Computed values

Crystal	Case	Functional	Remark	Result
freestanding (110)-oriented tetragonal HfO2 (P42/nmc) thin film with a thickness of 6 cation layers	Miller indices refer to a 3.6 × 3.6 × 5.2 Å cell, 2 O per 26 Å² cell on each surface replaced by 2 F each	one-shot HSE06 on r²SCAN+rVV10 orbitals and geometries	not checked against measurements; it may have no barrier to the lower form; only metastable; the k-mesh can miss a band edge	electron affinity from the bulk CBM, averaged over both surfaces 2.66 eV
adlayer of acac on Al-terminated θ-CuAl2(001)	1.46 nm² cell, acac: acetylacetonate	optB88-vdW//rev-vdW-DF2	not checked against measurements	mean energy of formation per adspecies at a surface density of 0.7 nm⁻², relative to CH4(g), H2O(g) and H2(g) 2.19 eV